Calculated properties

- TaC (Fm-3m), O trapped at a vacancy of C, O next to 6 Ta: DFT (r2SCAN) nearest O–Ta separation 2.38 Å, distance from O to the nearest ideal C lattice site (vacant) 0.00 Å